When ordered Zr<sub>0.75</sub>Ti<sub>0.25</sub>O<sub>2</sub> (#215) is calculated with PBEsol, the V/N is 10.8 Å³ per atom.
When B<sub>4</sub>P<sub>3</sub>As (#156) is calculated with GFN1-xTB (tight binding), the polycrystalline transverse sound velocity is 6.170 km/s and the Debye temperature from elastic constants is 877.0 K.
When Ir8Ni (I4/mmm) (at 10 GPa) is calculated with MACE-MPA-0 (machine-learned potential), the V/N is 13.8 Å³ per atom.
We ran PBEsol on KTP-type TiRbPO<sub>5</sub> (remark: without LO-TO splitting) and found that its highest Γ-point phonon frequency is 1090 cm^-1.